Computed values

electrode reaction [Ni(OH)2(H2O)4]⁺ + e⁻ = [Ni(OH)2(H2O)4] in aqueous solution | PBE0-D3(BJ)/SMD//B3LYP-D4 with 12 explicit outer waters (remark: the method's mean absolute error on like measurements is 0.19 V) | E⁰ vs. standard hydrogen electrode 1.89 V